Computed values

We ran r2SCAN+rVV10 on a substrate-free ZrO2 film with a thickness of 4 cation layers, cut parallel to the (100) plane of the polar Pca21 crystal (polar axis [001], H2O-covered surfaces (2 H2O/26 Å² each)) (remark: not checked against measurements) and found that its surface stress along the 5.06 Å cell edge (tensile positive) is 0.52 N/m, its in-plane surface stress normal to the 5.06 Å lattice vector (positive = tensile) is -1.05 N/m and its absolute in-plane shear surface stress parallel to the 5.06 Å cell edge is 1.22 N/m.
We ran LAK on O_i in an m-HfO2(001) stack with TaC(001) electrodes on both sides (2.6 Å from the terminating plane of the electrode at interface 1, density per area 7.5×10¹³ cm⁻²) (remark: one site in one model; the defect moves or rebonds away from this site) and found that its Bader charge transfer from defect to electrode, in electrons gained by the electrode is -0.94 and its Bader charge on O is -1.29 e.
We ran r2SCAN+rVV10 on the band of the antisymmetric N-C stretch of CH3 bonded to N (mixed with the rock of CH3 bonded to N; skeletal bend at Si bonded to C, two N and O; the lower in wavenumber of 2 such; one mode per cell) at the reacting site after the step O-H* + SiMe2(NMe2)2 → O-SiMe(NMe2)2* + CH4 on α-cristobalite SiO2(101) slab bearing 4.9 single silanols (≡Si-OH) per square nanometer of surface (cell area 1.6 nm²) (remark: such values missed their lab check in r2SCAN+rVV10; the product may have lower forms) and found that its harmonic frequency is 1158 1/cm.
When ferroelectric Pca21-phase HfO2 with uncompensated V_O (3.12% of O sites) ((111) film at -2% biaxial strain, Hf32O62 cell, uniform polarization reversal with the polar and spacer layers swapping roles) is calculated with HSE06 on r2SCAN+rVV10 geometries, the calculated energy gap (at the transition state) is 2.34 eV.
When the reaction C (second layer) + Si (top layer) → C (top layer) + Si (second layer) (direct exchange between the top two layers; the two bonded atoms swap places directly, with no adatom or vacancy to help) on chlorine-terminated Si(001)-2×1 surface, in-plane strain −1.5% (positive = tensile) (2.29 nm² surface cell) is calculated with transition-state theory on r2SCAN+rVV10 (remark: not checked against measurements), the log₁₀ of the first-order rate constant for barrier crossing at 400 °C, in s⁻¹ is -12.2, the log₁₀ of the first-order rate constant for barrier crossing at 600 °C, in s⁻¹ is -6.3, the log₁₀ of the first-order rate constant for barrier crossing at 800 °C, in s⁻¹ is -2.6 and the log₁₀ of the first-order rate constant for barrier crossing at 1000 °C, in s⁻¹ is -0.1.
We ran PBE0-D3(BJ)//ωB97X-D3(BJ) on dissociative electron ionisation of an isolated Te(SH)2 molecule into Te(SH)⁺, neutral SH and 2 outgoing electrons (remark: not checked against measurements; a ground state's spin is unsure) and found that its 0 K thermochemical threshold energy is 10.72 eV.
We ran r2SCAN on Ni-doped Σ11 (113)[1-10] symmetric tilt grain boundary in fcc Rh (1 solute atom per 0.84 nm²) (remark: only its sign was checked against measurements) and found that its solute-induced change in the work of separation per solute atom in the Rice-Wang model, lowest-energy site on either fracture surface (negative = embrittling) is -0.19 eV and its ΔW_sep (solute at its lowest-energy fracture-surface site) is -0.04 J/m^2.
We ran HSE06 on selenium at a substitutional site (Se_Si) in Si (charge +1, spin 1/2, about Td symmetry, nucleus: Si with 3 Si at 2.34 Å and 1 Se at 2.53 Å, with the most spin, mean of 4 alike) (remark: the isotropic part lacks core polarization) and found that its ²⁹Si isotropic hyperfine coupling constant is -22.0 MHz and its anisotropic HF interaction constant b for ²⁹Si (defined by A∥ = a + 2b) is -12.5 MHz.
When chlorine in an interstitial position (Cl_i) in Ni (Fm-3m) (FM order, global-minimum site, CN(Cl–Ni) = 6) is calculated with RPBE, the Bader charge on Cl is -0.64 e, the QTAIM atomic basin volume of Cl is 11.9 Å^3, the magnetic moment on the Cl atom is 0.06 μ_B and the defect-induced change in the total magnetic moment is -2.4 μ_B.
We ran PBEsol on a single Ir adatom on monolayer h-BN (non-reacted adsorption configuration) (remark: the same calculation in r2SCAN+rVV10 missed its lab check) and found that its E_bind vs. free atom (> 0 if bound) is 1.63 eV.
We ran r2SCAN with semicore states on an In atom (bonded to 6 O at 2.10 to 2.31 Å) in amorphous In-Ga-Zn oxide (In:Ga:Zn = 4:2:3) (defect-free, quenched sample 1) (remark: such values missed their lab check, which had only other elements; a learned potential made the glass) and found that its ¹¹⁵In quadrupolar coupling constant C_Q is 164 MHz.
When HN(CH3)2 adsorbed on Ni/Si-terminated NiSi(111) is calculated with RPBE//rev-vdW-DF2 (remark: the same calculation in rev-vdW-DF2 missed its lab check), the E_ads (negative if bound) is -0.73 eV and the formation energy relative to CH4(g), NH3(g) and H2(g) is 1.47 eV.
We ran PBEsol on Ge (Fd-3m) ([100] tensile test at a constant confining pressure of 4 GPa, other stresses relaxed, stress and strain measured from the hydrostatically compressed state) (remark: not checked against measurements) and found that its ideal tensile strength σ_ideal at the first Cauchy stress maximum is 17.1 GPa and its nominal tensile strain at the stress maximum is 22.5 %.
We ran HSE06 on r2SCAN geometries on a Zn atom (neighbours O at 1.89, 1.92, 1.99 and 2.14 Å; nearest metal Zn at 2.73 Å; 2.5 Å from the defect) at an O vacancy holding two H (charge +1; as two H on metals; the missing O was bonded to 1 In and 3 Zn; nearest metals Zn at 1.8 Å, In at 2.0 Å, Zn at 2.1 Å, Zn at 3.0 Å and Zn at 3.1 Å) in amorphous InGaZnO4 of low density (4.75 g/cm³) (remark: a learned potential made the glass; the structure isn't a minimum in HSE06; the isotropic part lacks core polarization; this form is never the stable one in HSE06) and found that its isotropic HFCC of ⁶⁷Zn is -9.3 MHz, its ⁶⁷Zn HFC tensor principal value of least magnitude is -8.4 MHz, its ⁶⁷Zn hyperfine coupling A_yy (intermediate-magnitude principal value) is -9.2 MHz and its ⁶⁷Zn hyperfine coupling A_zz (largest-magnitude principal value) is -10.2 MHz.
We ran HSE06 on phosphorus in an interstitial position (P_i) in rutile F2Mg (P42/mnm) (chemical potentials referenced to the elemental phases) (remark: a lower state may be missing; an unsure finite-size correction; not checked against measurements) and found that its formation energy E_f of the defect with charge +5 for a Fermi level at the top of the valence band is -12.27 eV.
We ran PBEsol on a (001) superlattice of rutile TiO2 and HfO2 (3 and 3 cation planes in turn, stress-free, space group Pm, the ideal rutile cell's axes a ≤ b, single domain at 0 K and fixed strain) (remark: the same calculation in r2SCAN+rVV10 missed its lab check; functionals give different space groups; the cell is polar, so this may be a frozen ferroelectric's response; undoped rutile TiO2 comes out much too soft) and found that its minimum principal static relative permittivity is 47.8, its second-largest eigenvalue of the total (electronic + ionic) dielectric tensor is 69.6 and its largest principal component of the total (electronic + ionic) static dielectric tensor is 111.